First-principles data

At the r²SCAN level, CaSc2Au4In (R-3m) shows a real dielectric function ε_1(633 nm) of -5.7 and an optical dielectric constant (imaginary part, 633 nm) of 16.

According to r²SCAN, BaCaMg (I4mm) has a real dielectric function ε_1(633 nm) of -6.8 and an optical dielectric constant (imaginary part, 633 nm) of 7.4.

At the r²SCAN level, orthorhombic NbNiPtRu (Pmmm) shows a real dielectric function ε_1(633 nm) of 3.3 and an optical dielectric constant (imaginary part, 633 nm) of 47.

According to r²SCAN, orthorhombic palladium diarsenide (Pnnm) has a real dielectric function ε_1(633 nm) of 6.0 and an optical dielectric constant (imaginary part, 633 nm) of 26.